First-principles data

In3Sn (space group I4/mmm); r2SCAN meta-GGA; interband part of Im ε(ω) at a photon energy of 3 eV 5.6; interband part of Im ε(ω) at a photon energy of 5 eV 1.2
Ta3W2Ru (space group P4/mmm); r2SCAN meta-GGA; interband part of Im ε(ω) at a photon energy of 3 eV 18; interband part of Im ε(ω) at a photon energy of 5 eV 17
Mn3Al5 (space group I4/mmm); r2SCAN + SOC; spin magnetization 0.29 T
K3Pu3TeS8 (space group R-3m); r2SCAN+rVV10; number of electrons in occupied 3p states per K atom 6.0; occupied K 3p band center relative to the valence band maximum -14.18 eV; number of electrons in occupied 6d states per Pu atom 2.0; number of electrons in occupied 5f states per Pu atom 5.3; occupied Pu 5f band center relative to the valence band maximum -0.75 eV; number of electrons in occupied 5s states per Te atom 1.9
BaMgIrZn2 (space group P4/mmm); r2SCAN meta-GGA; Mg NQCC (absolute value) 22.3 MHz; position of the highest-frequency peak in the magnesium NQR spectrum 6.69 MHz; EFG tensor eigenvalue Vzz for Zn -14.0 ×10²¹ V/m²; ηQ(Zn) 0.10; Zn NQCC (absolute value) 41.4 MHz; position of the highest-frequency peak in the zinc NQR spectrum 12.4 MHz
LaEuPd4P4 (space group P4/mmm); r2SCAN meta-GGA; Eu NQCC (absolute value) 61.2 MHz; position of the highest-frequency peak in the europium NQR spectrum 18.3 MHz
Pu2Pt3Si5 (space group Ibam); r2SCAN meta-GGA; average QTAIM charge of Pu 1.47 e; average QTAIM charge of Pt -1.76 e; average QTAIM charge of Si 0.47 e
Ta4Cu2N (space group Fd-3m); r2SCAN meta-GGA; atomic volume 14.0 A^3/atom
TbNi(SO4)(OH)3 (space group P212121); r2SCAN+U; number of electrons in occupied 5d states per Tb atom 1.1; occupied Tb 5d band center relative to the valence band maximum -4.33 eV; number of electrons in occupied 3d states per Ni atom 8.2; occupied Ni 3d band center relative to the valence band maximum -2.45 eV; number of electrons in occupied 1s states per H atom 0.3; occupied H 1s band center relative to the valence band maximum -6.08 eV
LaRh3B2 (space group P6/mmm); r2SCAN meta-GGA; unscreened free-carrier plasma energy ħω_p 5.07 eV; smallest principal value of unscreened ħω_p 3.36 eV; energy of the lowest plasmon mode 12.25 eV; −Re(ε)/Im(ε) at a wavelength of 633 nm 0.11; percentage of solar radiation absorbed by an opaque slab 43 %; fraction of daylight transmitted by a 10-nm-thick film 31 %
NaAgSnI4 (space group Imma); r2SCAN+rVV10; average QTAIM charge of Na 0.86 e; average QTAIM charge of Ag 0.37 e; average QTAIM charge of Sn 0.98 e; average QTAIM charge of I -0.55 e
Ca3YIn4 (space group P4/mmm); r2SCAN meta-GGA; ⟨V_Bader⟩(Ca) 15.5 Å^3; ⟨V_Bader⟩(Y) 18.8 Å^3; ⟨V_Bader⟩(In) 39.3 Å^3
Ti2CoIrSb2 (space group Pm); r2SCAN meta-GGA; formation enthalpy -0.78 eV per atom
LaCu3Ga2 (space group P63/mmc); r2SCAN meta-GGA; EFG tensor eigenvalue Vzz for La -4.34 ×10²¹ V/m²; ηQ(La) 0.00; La NQCC (absolute value) 21.6 MHz; position of the highest-frequency peak in the lanthanum NQR spectrum 4.63 MHz; EFG tensor eigenvalue Vzz for Ga 0.22 ×10²¹ V/m²; ηQ(Ga) 0.00
Ni6SiTe2 (space group I4mm); r2SCAN meta-GGA; number of electrons in occupied 5p states per Te atom 4.3; barycentre of the filled part of the Te 5p band referenced to the Fermi energy -4.71 eV
Zr3Pd3ZnIn2 (space group Amm2); r2SCAN meta-GGA; number of electrons in occupied 4d states per Zr atom 3.0; barycentre of the filled part of the Zr 4d band referenced to the Fermi energy -2.21 eV; number of electrons in occupied 4d states per Pd atom 9.2; barycentre of the filled part of the Pd 4d band referenced to the Fermi energy -3.79 eV; number of electrons in occupied 3d states per Zn atom 9.9; barycentre of the filled part of the Zn 3d band referenced to the Fermi energy -7.19 eV
NbNiCu (space group Immm); r2SCAN meta-GGA; ⟨V_Bader⟩(Nb) 13.6 Å^3; ⟨V_Bader⟩(Ni) 13.1 Å^3; ⟨V_Bader⟩(Cu) 12.7 Å^3
Nd6N3S4Br (space group Pnma); r2SCAN meta-GGA; EFG tensor eigenvalue Vzz for Br -4.17 ×10²¹ V/m²; ηQ(Br) 0.95; Br NQCC (absolute value) 31.1 MHz; position of the highest-frequency peak in the bromine NQR spectrum 17.7 MHz
RbBiO2 (space group C2/c); r2SCAN meta-GGA; energy separation between the two highest valence bands 0.66 eV
EuFe4Cm3O12 (space group Pm); r2SCAN+U shifted to the HSE06 gap; long-wavelength limit of the optical refractive index n∞ 2.26; electronic contribution to the dielectric constant 5.12; 589 nm refractive index 2.46; Δn (long-wavelength limit) 0.040; birefringence at a wavelength of 589 nm 0.061; E_onset (direct absorption, α = 1/μm) 2.41 eV
HoCdRhO4 (space group Imma); r2SCAN shifted to the HSE06 gap; refractive index along the a axis at 589 nm 2.37; refractive index along the b axis at 589 nm 2.31; n (E ∥ c, λ = 589 nm) 2.25
C9H6N2O5 (space group P-1); r2SCAN+rVV10; number of electrons in occupied 2p states per C atom 2.3; occupied C 2p band center relative to the valence band maximum -5.11 eV; number of electrons in occupied 1s states per H atom 0.6; occupied H 1s band center relative to the valence band maximum -5.76 eV; number of electrons in occupied 2p states per O atom 4.5; occupied O 2p band center relative to the valence band maximum -3.28 eV
In2NpSbO8 (space group Cmmm); r2SCAN meta-GGA; number of electrons in occupied 5f states per Np atom 3.7; occupied Np 5f band center relative to the valence band maximum -1.56 eV; number of electrons in occupied 5s states per Sb atom 0.7; occupied Sb 5s band center relative to the valence band maximum -8.84 eV; number of electrons in occupied 5p states per Sb atom 1.0; occupied Sb 5p band center relative to the valence band maximum -5.48 eV
Pt2TiAl (space group C2/m); r2SCAN meta-GGA; ⟨V_Bader⟩(Pt) 22.5 Å^3; ⟨V_Bader⟩(Ti) 9.6 Å^3; ⟨V_Bader⟩(Al) 5.3 Å^3